orthorhombic Sc$_4$As$_3$S (Cmmm, no. 65); r2SCAN meta-GGA; lattice constant a: 7.658 Å; lattice constant b: 10.82 Å; lattice constant c: 3.828 Å; density: 4.571 g/cm³; mean distance to the nearest neighbour: 2.704 Å
rhombohedral sodium tin trichloride (NaSnCl$_3$) (R3c, no. 161); DFT (PBEsol); elastic Debye temperature: 132.0 K
tetragonal YCoIn$_5$ (P4/mmm, no. 123); vdW-DF-C09; formation energy: -0.28 eV/atom
hexagonal Mg$_3$Pd$_2$PtGa$_3$ (P$\bar{6}$2m, no. 189); AM05 (remark: doubtful: it relaxed to a cell whose proportions differ from the given one's by over 8%); volume: 16.2 Å³/atom
rhombohedral Ga$_3$AlAs$_3$Sb (R3m, no. 160), +3.6% [0001]/[1$\bar{1}$00] shear strain; GAM (remark: doubtful: the pseudopotential, basis or grid may have caused an error; without LO-TO splitting); highest zone-center phonon: 317 cm-1
orthorhombic Cu$_2$MnZrO$_4$ (Amm2, no. 38); HSE06 hybrid DFT; volume: 13.2 Å³/atom
MgSeS (Cm); HSE06 hybrid DFT; volume: 22.6 Å³/atom
BaSrHf₂O₆ (Imm2, #44); HSE06 hybrid DFT (remark: without LO-TO splitting); highest zone-center phonon: 821 cm-1
tetragonal Sr$_2$CuInO$_3$Te (P4/nmm, no. 129); evGW0@r2SCAN; calculated band gap: 1.07 eV
rhombohedral GaAlNP (R3m, no. 160); PET-OMAD-S (machine-learned potential); lowest optical phonon at the zone centre (negative if imaginary): 68.96 cm⁻¹
tetragonal Al$_4$NPSbAs (I$\bar{4}$, no. 82); HSE06 hybrid DFT; volume: 19.4 Å³/atom
tetragonal Au$_2$CdGeTe$_4$ (I$\bar{4}$2m, no. 121), lattice fixed to that of Au$_2$CdSiTe$_4$; LAK; calculated band gap: 0.00 eV